Simulation summary

HSE gives the Ag2Al2Te3Se (0 0 1) surface [C2] (Te-terminated, with Al beneath, from the bulk band edges) a conduction band minimum below the vacuum level of 3.8 eV.
r2SCAN+rVV10 with HSE06 band edges gives N on S's site in InS [R3m] (site 3a at 0 0 0.29) a ZPL energy for electron capture by the 0 charge state of 0.95 eV, a Franck–Condon shift for electron capture at charge 0 of 0.18 eV, an average phonon energy ⟨ħω⟩ for electron trapping at a defect of charge 0 of 25 meV, a lower bound on the Huang–Rhys factor S for electron capture in charge state 0 of 7.2, a classical electron capture barrier for charge state 0 of 0.86 eV and an E_em (radiative e⁻ capture, initial charge 0) of 0.78 eV.
r²SCAN gives the Li13Sn5 (10-11) surface [P-3m1] (terminated by a half layer of Sn, with Li, Li, Li, Li, Sn, Li, Li and Sn beneath) a work function Φ of 3.1 eV.
r²SCAN gives the (0001) surface of Fe2Al [P-3m1] (ending in half a plane of Al over Fe) a mean of the two principal surface stresses (tension positive) of 0.7 N/m.
HSE gives N on O's site next to Sr on Hf's site in monoclinic HfO2 [P21/c] (remark: the host may rearrange around N_O–Sr_Hf(+4); N_O–Sr_Hf(+4) may not be converged) a total spin moment for q = +4 of 1 μB.
r²SCAN gives the Gd2Re3B6 (0 0 1) surface [C2/c] (terminated by a half layer of Re, with Gd beneath) a surface energy γ of 2.6 J m-2.
r2SCAN+rVV10 with HSE06 band edges predicts that Li on Mg's site in MgZnTe2 [P-4m2] (remark: further charges may be stable) has a number of unpaired electrons (q = 0) of 1 and a number of unpaired electrons (q = -1) of 0.00.
PBE0 gives the complex formed by Ga on the Zn site and a N atom occupying an O lattice site in InGaZnO4 [P2/m] (compositionally ordered alloy) a pair binding energy for Ga_Zn⁺ + N_O⁰ -> (Ga_Zn-N_O)⁺ (energy released on pairing) of 0.13 eV and a pair binding energy for Ga_Zn⁺ + N_O⁻ -> (Ga_Zn-N_O)⁰ (energy released on pairing) of 0.87 eV.
r2SCAN+rVV10 with HSE06 band edges predicts that a P atom occupying a S lattice site in orthorhombic Sb2S3 (Wyckoff 4c, x = 0.38, y = 0.25, z = 0.56) has a 300 K emission peak width (FWHM) for capture of a CBM electron by the 0 charge state of 0.36 eV.
HSE gives Sr vacancy in SrB2S4 [P21/c] an ε(0/2+) − E_v of 0.53 eV, an E_c − ε(0/2+) of 3.30 eV, an ε(2-/0) − E_v of 0.90 eV and an E_c − ε(2-/0) of 2.92 eV.
HSE predicts that the complex formed by a B monovacancy and the H interstitial in h-BN [P6_3/mmc] (remark: shallow levels aren't counted) has a maximum stable charge of 0 e and a lowest stable charge state q_min of -2 e.
r²SCAN predicts that Ca2Ni3CuSi2 [P3m1] has a ΔH_f of -0.5 eV/atom.
r2SCAN with HSE06 band edges gives P on the Ga site in GaAlP2 [R3m] a ZPL (h⁺ capture at q = +1) of 1.13 eV, a Franck–Condon shift for hole capture at charge +1 of 0.29 eV, an average phonon energy for hole capture in charge state +1 of 37 meV, a Huang–Rhys factor (lower bound) for hole capture in the +1 charge state of 7.8, a classical barrier ΔE_b for non-radiative hole capture in the +1 charge state of 0.62 eV and a photoluminescence peak energy for radiative recombination of a valence-band hole with the defect in charge state +1 of 0.85 eV.
r²SCAN predicts that a self-trapped hole (STH) in AlVO4 [I-4] has a polaron self-trapping energy of 0.49 eV, a trap level above the valence band edge of 0.96 eV and a lattice distortion energy of 0.47 eV.
r2SCAN with HSE06 band edges predicts that an Er atom occupying a La lattice site in La2MgNiO6 [R-3] (defect formation energy minimized over growth conditions) (remark: further charges may be stable) has an E_f(q = +2, E_F = E_VBM) of 0.42 eV and an E_f(q = 0, E_F = E_VBM) of 0.98 eV.
HSE predicts that the SrRuO3 (2 0 -1) surface [Cm] (SrO-terminated, with 2 O beneath, from the bulk band edges) has a conduction band minimum below the vacuum level of 3.8 eV.